DFT results

ScHfN2 in #166
functional: r2SCAN
lowest zone-centre optical mode frequency: 182 cm-1
maximum zone-center phonon frequency without the nonanalytic correction: 593 cm-1

RhSi3As3 in Cm
functional: r2SCAN+rVV10
lowest zone-centre optical mode frequency: 146 cm-1
ω_max(Γ) with LO–TO splitting: 467 cm-1